Calculated properties

crystal  space group  system  theory  result
MoSeTe  Pmma, #51  two-dimensional crystal, 1L  PET-OMAD-S+D3(BJ) (machine-learned potential)  cleavage energy 0.93 J/m²
LiInO2  I41/amd  (001) surface, 7.0 Å film  PBEsol  surface energy 0.90 J/m²
Mg$_{14}$SbSn  Amm2, #38  neutral tin on the magnesium site (Sn$_{Mg}$) (site 1 of 7), 32-site supercell  PBEsol  mean outward shift of the defect site's first shell of neighbours 0.008 Å; largest shift of a host atom 0.041 Å
TaS2  R-3m  sheet, 2 layers  rSCAN  density of states at the Fermi level 0.453 states/eV per atom